Simulation summary

r2SCAN gives a (001)-oriented NbIr surface in P2$_1$/m (14.6 Å film) a density of states within about 0.2 eV of the Fermi energy of 0.691 states/eV per atom.
r2SCAN predicts that a (001)-oriented TiTa$_2$Nb$_6$ surface in C2/m (20.1 Å film) has a density of states within about 0.2 eV of the Fermi energy of 1.363 states/eV per atom.
LDA predicts that a (11-20)-oriented ZrFeSb surface in P6$_3$mc (10.8 Å film) has a density of states within about 0.2 eV of the Fermi energy of 1.051 states/eV per atom, a degree of spin polarisation around E$_F$ of -40.62 % and a max. atomic spin moment m$_s$ of 2.233 μ_B.
r2SCAN+rVV10 gives a (110)-oriented TiNiCuAl surface in F-43m (10.4 Å film) a density of states within about 0.2 eV of the Fermi energy of 0.584 states/eV per atom.
HSE06 predicts that the (110) surface of Ti4TaAl5 in P4/mmm (4.0 Å film) has a density of states within about 0.2 eV of the Fermi energy of 0.921 states/eV per atom.
HSE12s gives a (001)-oriented ZrMoGe surface in Pnma (4.1 Å film) a density of states within about 0.2 eV of the Fermi energy of 0.872 states/eV per atom.
HSE06 gives a (110)-oriented ZrPdNiSn surface in F-43m (4.5 Å film) a density of states within about 0.2 eV of the Fermi energy of 0.496 states/eV per atom.
HSEsol predicts that a film with its surfaces parallel to the (001) planes of NiCu$_3$ (about 13 Å thick ({10-10} on the underlying hexagonal axes), with Fe for the outermost Cu) has a density of states within about 0.2 eV of the Fermi energy of 0.285 states/eV per atom, a degree of spin polarisation around E$_F$ of -17.25 % and a max. atomic spin moment m$_s$ of 3.336 μ_B.
BLYP predicts that a (001)-oriented ZrTa$_5$Mo$_6$ surface in Immm (20.4 Å film) has a density of states within about 0.2 eV of the Fermi energy of 0.842 states/eV per atom.
r2SCAN+SOC gives a (001)-oriented ZrAg$_4$ surface in Immm (7.3 Å film) a density of states within about 0.2 eV of the Fermi energy of 0.447 states/eV per atom.
HSE06 predicts that Ti3Ru in Immm has a density of states within about 0.2 eV of the Fermi energy of 0.761 states/eV per atom and an average Fermi velocity of 3.209 10⁵ m/s.
HLE17 predicts that a (100)-oriented WRh$_3$ surface in Pmmn (6.5 Å film) has a density of states within about 0.2 eV of the Fermi energy of 1.373 states/eV per atom.
TM predicts that HfTi4N5 in I4/mmm has a density of states within about 0.2 eV of the Fermi energy of 0.419 states/eV per atom.
v2-sregTM gives B1 indium(III) arsenide a density of states within about 0.2 eV of the Fermi energy of 0.568 states/eV per atom and an average Fermi velocity of 7.666 10⁵ m/s.
PBEsol gives a film with its surfaces parallel to the (010) planes of Pd$_8$AgZn$_2$ (about 10 Å thick (on the ordered crystal's own axes), with Au for the outermost Pd) (remark: doubtful) a density of states within about 0.2 eV of the Fermi energy of 0.714 states/eV per atom.
HSE06 gives a (100)-oriented Ti$_5$IrGa$_2$ surface in I4/mmm (11.3 Å film) a density of states within about 0.2 eV of the Fermi energy of 0.658 states/eV per atom.
PBEsol predicts that the (101) surface of TaSn2 in I4/mcm (10.8 Å film) has a density of states within about 0.2 eV of the Fermi energy of 0.604 states/eV per atom.
vdW-DF predicts that a (11-20)-oriented CaIn$_2$ surface in P6$_3$/mmc (9.7 Å film) has a density of states within about 0.2 eV of the Fermi energy of 0.680 states/eV per atom.
HSE06 gives a (001) film of ScTiSi (about 7 Å thick (on the ordered crystal's own axes)) a density of states within about 0.2 eV of the Fermi energy of 0.347 states/eV per atom.
r2SCAN gives Fe$_3$Al$_2$B$_2$ in Cmmm a density of states within about 0.2 eV of the Fermi energy of 0.429 states/eV per atom, a degree of spin polarisation around E$_F$ of 61.17 % and a max. atomic spin moment m$_s$ of 1.385 μ_B.
r2SCAN gives a (001) film of MoPt6Ni5 (about 11 Å thick ({110} on the underlying tetragonal axes), with Co for the outermost Ni) a density of states within about 0.2 eV of the Fermi energy of 0.773 states/eV per atom, a degree of spin polarisation around E$_F$ of -39.74 % and a max. atomic spin moment m$_s$ of 2.197 μ_B.
PBEsol predicts that a (100)-oriented CaNiGe surface in P4/nmm (8.3 Å film) has a density of states within about 0.2 eV of the Fermi energy of 0.677 states/eV per atom.
r2SCAN predicts that a (11-20)-oriented ZrNbAlC surface in P-3m1 (8.0 Å film) has a density of states within about 0.2 eV of the Fermi energy of 0.604 states/eV per atom.
vdW-DF3-opt2 predicts that a (101)-oriented Sc$_3$Ir$_2$Sn surface in P4/mmm (9.0 Å film) has a density of states within about 0.2 eV of the Fermi energy of 0.612 states/eV per atom.
PBEsol predicts that a (110)-oriented Sc$_3$AuAl$_2$ surface in P4/mmm (4.8 Å film) has a density of states within about 0.2 eV of the Fermi energy of 1.193 states/eV per atom.
LDA gives Ca2Ir2Al3 in C2/m a density of states within about 0.2 eV of the Fermi energy of 0.473 states/eV per atom.
PBEsol predicts that a (100)-oriented Ba$_2$SrGe$_6$ surface in Immm (7.0 Å film) has a density of states within about 0.2 eV of the Fermi energy of 0.362 states/eV per atom.
HSE12s predicts that HfTi2Si2 in P4/mbm has a density of states within about 0.2 eV of the Fermi energy of 0.590 states/eV per atom.
HSE06 gives the (111) surface of Nb in Fd-3m (15.4 Å film) (remark: doubtful) a density of states within about 0.2 eV of the Fermi energy of 0.613 states/eV per atom.
WC gives the (010) surface of NbRuP in Pnma (7.4 Å film) a density of states within about 0.2 eV of the Fermi energy of 0.745 states/eV per atom.
LDA gives a film with its surfaces parallel to the (001) planes of Pd$_2$Te (about 12 Å thick) a density of states within about 0.2 eV of the Fermi energy of 0.572 states/eV per atom.
HSE06 predicts that the (001) surface of ScNbB3 in Cmcm (9.3 Å film) has a density of states within about 0.2 eV of the Fermi energy of 0.273 states/eV per atom.